Simulation summary

According to BEEF-vdW, ordered Li3As0.5Sb0.5 (P-6m2, #187) has a lowest zone-center optical phonon frequency (negative if imaginary) of -323.5 cm⁻¹.
At the PET-OMat-S (machine-learned potential) level, Ta2AgO6 (P-1, #2) shows a lowest zone-center optical phonon frequency (negative if imaginary) of 85.72 cm⁻¹.
At the GGA-PBEsol level, LaPdAs (I41md, #109) shows a lowest zone-center optical phonon frequency (negative if imaginary) of 48.40 cm⁻¹.
According to MACE-MPA-0 (machine-learned potential), TaOsAgO6 (P312, #149) has a lowest zone-center optical phonon frequency (negative if imaginary) of 29.92 cm⁻¹.
At the GGA-PBEsol level, Rh2B3 (P63/mmc, #194) shows a lowest zone-center optical phonon frequency (negative if imaginary) of 103.3 cm⁻¹.
According to EAM (force field), WCu7 (Fm-3m, #225) has a lowest zone-center optical phonon frequency (negative if imaginary) of -64.38 cm⁻¹.
According to MACE-MPA-0 (machine-learned potential), NiMoSb2 (P63/mmc) has a lowest zone-center optical phonon frequency (negative if imaginary) of 82.35 cm⁻¹.
According to GGA-PBEsol, LiAuH2 (R-3m) has a lowest zone-center optical phonon frequency (negative if imaginary) of 239.7 cm⁻¹.
According to r²SCAN, C15 ZrMo2 (Fd-3m) has a lowest zone-center optical phonon frequency (negative if imaginary) of 170.9 cm⁻¹.
At the GGA-PBEsol level, CuSiPS (R3m, #160) shows a lowest zone-center optical phonon frequency (negative if imaginary) of 86.62 cm⁻¹, an absorption edge at α = 10 μm⁻¹ of 1.919 eV, a power reflection coefficient at 589 nm of 35.15 %, a refractive index n (λ = 589 nm) of 3.795, a k at 589 nm of 0.643 and a refractive index n (λ = 193 nm) of 1.778.
At the SOGGA level, SrPdAs (P-6m2, #187) shows a lowest zone-center optical phonon frequency (negative if imaginary) of 107.2 cm⁻¹.
According to SevenNet-0 (machine-learned potential), IrCu (I41/amd) has a lowest zone-center optical phonon frequency (negative if imaginary) of 129.6 cm⁻¹.
At the MACE-MPA-0 (machine-learned potential) level, Sr3Mn2O5 (Immm, #71) shows a lowest zone-center optical phonon frequency (negative if imaginary) of 15.26 cm⁻¹.
According to GGA-PBEsol, Ni2FeGaN (P4/mmm, #123) has a lowest zone-center optical phonon frequency (negative if imaginary) of 75.25 cm⁻¹.
At the SevenNet-l3i5 (machine-learned potential) level, TiNi5 (Cmmm, #65) shows a lowest zone-center optical phonon frequency (negative if imaginary) of 157.2 cm⁻¹.
At the PET-OMat-S (machine-learned potential) level, Ba4PtNi (C2/m) shows a lowest zone-center optical phonon frequency (negative if imaginary) of 36.74 cm⁻¹.
At the PET-OMat-S (machine-learned potential) level, CsRb3Na2Li2Te4 (Fmm2, #42) shows a lowest zone-center optical phonon frequency (negative if imaginary) of 42.61 cm⁻¹.
According to GGA-PBEsol, KNa2YCl6 (R3) has a lowest zone-center optical phonon frequency (negative if imaginary) of 62.24 cm⁻¹.
According to SevenNet-0 (machine-learned potential), CaCoPtSi2 (I-4m2) has a lowest zone-center optical phonon frequency (negative if imaginary) of 103.9 cm⁻¹.
At the PET-OMat-S (machine-learned potential) level, Ag2CdGeS3Se (Cm, #8) shows a lowest zone-center optical phonon frequency (negative if imaginary) of 35.29 cm⁻¹.
At the GGA-PBEsol level, Ba2CoCuN (P4/mmm, #123) shows a lowest zone-center optical phonon frequency (negative if imaginary) of 40.34 cm⁻¹.
According to PET-OMat-S+D3(BJ) (machine-learned potential), Tl2TeS4 (C2/m, #12) has a lowest zone-center optical phonon frequency (negative if imaginary) of -27.85 cm⁻¹.
According to SevenNet-0 (machine-learned potential), MgZnSe2 (R3m) has a lowest zone-center optical phonon frequency (negative if imaginary) of 42.77 cm⁻¹.
At the GGA-PBEsol level, TlSe-type TlS shows a lowest zone-center optical phonon frequency (negative if imaginary) of 18.19 cm⁻¹.